Simulation summary

compound & symmetry & theory & result \\
\hline
C8H10CuN4O6 & P-1 & r2SCAN+rVV10 & hole effective mass mh* at 27° from the (100) normal 6.4 m₀; mh* (17° from b) 15 m₀ \\
Rb3Pm2AcSe6 & C2/m & r2SCAN+rVV10 & hole effective mass along [100] 0.69 m₀; hole eff. mass (b direction) 0.71 m₀; out-of-plane hole effective mass (⊥ ab) 3.2 m₀ \\